Calculated properties

Compound, Symmetry, System, Method, Result
monoclinic HfO2, P21/c, "Si on Hf's site next to Ti on Hf's site, charge -1, spin 1/2, about C1 symmetry, nucleus: O with 1 Ti at 2.07 Å and 3 Hf at 2.17 to 2.26 Å, 2.07 Å from the atom with the most spin", DD-PBE0 on HSE06 geometries, "¹⁷O isotropic hyperfine coupling constant 2.39 MHz; axial component of the ¹⁷O hyperfine tensor, (A∥ − A_iso)/2 -1.49 MHz; Voronoi atomic spin population ρ 0.009 electrons"
alpha-Al₂O₃, R-3c, "Pd dopant on an Al site (Pd_Al), charge -2, spin 1/2, about C1 symmetry, nucleus: O with 3 Al at 1.78 to 1.89 Å and 1 Pd at 2.07 Å, 2.07 Å from the atom with the most spin", PBEsol on HSE06 geometries, "¹⁷O isotropic hyperfine coupling constant -36.5 MHz; axial component of the ¹⁷O hyperfine tensor, (A∥ − A_iso)/2 -14.1 MHz; ¹⁷O quadrupolar coupling constant CQ 1.56 MHz; Voronoi atomic spin population ρ 0.084 electrons"